First-principles data

Task: estimate the HSE06 result for FeSeO (space group P21/c).
Answer: calculated band gap 3.02 eV

Task: estimate the PBEsol result for ZnAl4P4S (space group R3m, rhombohedral).
Answer: energy of formation -0.63 eV per atom

Task: estimate the HSE06 result for 4H-SiC.
Answer: elastic constant C33 581.6 GPa, elastic constant C44 172.3 GPa, Poisson's ratio (Hill average) 0.163, Vickers hardness (empirical estimate) 30.58 GPa, longitudinal speed of sound in a polycrystal 12.46 km/s and transverse speed of sound in a polycrystal 7.901 km/s
Experimentally, SiC (P63mc) has a C33 of 553 GPa (4H, 300 K), a C44 of 163 GPa (4H, 300 K), a Poisson's ratio of 0.14 (4H), a Knoop hardness of 24.26 GPa (4-layer polytype, ceramic, 300 g load, mixed 4H/6H, powder with 0.6 wt% O) and a longitudinal speed of sound of 13.5 km/s (4H). Experimentally, SiC (phase not stated) has a transverse speed of sound of 7.8 km/s (ceramic, armour-grade tile, density 3.154 g/cm3, ultrasonic).

Q: What does AM05 give for Ba6Bi3S2 (space group I4/mmm)?
A: The density of states within about 0.4 eV of the Fermi level is 0.498 states/eV per atom.

Task: estimate the PBEsol result for Ta4IrZn3 (space group Pmmm, orthorhombic).
Answer: density 14.88 g/cm³, mean distance to the nearest neighbour 2.786 Å, lattice constant a 3.950 Å, lattice constant b 3.951 Å, lattice constant c 7.952 Å and mean distance from the Ta site to its first shell of neighbours 2.934 Å

Q: What does PET-OMat-S (machine-learned potential) give for Ag3Pd3InSb (space group Imm2, orthorhombic) ((010) biaxial strain, ε = +2.4%)?
A: The volume is 18.4 Å³ per atom.

Q: What does HSE06 give for AlAsSSe3 (space group P1, triclinic) (uniaxial strain ∥ [010]: +0.8%)?
A: The lattice constant a is 5.924 Å, the lattice constant b is 6.067 Å, the lattice constant c is 6.220 Å, the density is 3.701 g/cm³, the mean distance to the nearest neighbour is 2.273 Å and the shortest distance from As to its first shell of neighbours is 2.190 Å.

Task: estimate the HSE06+BSE result for HgTe (space group P3_221, trigonal) (uniaxial strain ∥ [0001]: -3.6%).
Answer: median energy of the optical transitions 3.022 eV

Q: What does HSE06+D3 give for C2N2Te (space group Cmce)?
A: The longest distance from Te to its first shell of neighbours is 2.084 Å.

Task: estimate the rev-vdW-DF2 result for Sn3SiS4Se4 (space group P2/m) (+1.5% biaxial strain in the (100) plane, other dimensions held).
Answer: mean electron mass 0.35 electron masses

Q: What does r2SCAN give for LaAg4In (space group Cmmm, orthorhombic)?
A: The volume is 22.0 Å³ per atom.

Q: What does r2SCAN give for Y2Cr2C3 (space group C2/m, monoclinic)?
A: The volume is 13.4 Å³ per atom.

Q: What does HSE06 give for Sn2Si2SbPAs2 (space group C2, monoclinic)?
A: The density of states within about 0.2 eV of the Fermi level is 0.080 states/eV per atom.

Q: What does r²SCAN+rVV10 give for Pd3Ag6Sn2Bi (space group P3m1, trigonal)?
A: The energy of formation is -0.12 eV per atom.

Task: estimate the BEEF-vdW result for MgCuP (space group P4/nmm, tetragonal).
Answer: energy of formation -0.41 eV per atom

Q: What does PBEsol give for NbPd (space group P4/mmm) (remark: doubtful: the cell isn't fully relaxed)?
A: The density of states within about 0.2 eV of the Fermi level is 0.992 states/eV per atom and the mean Fermi velocity is 3.965 10⁵ m/s.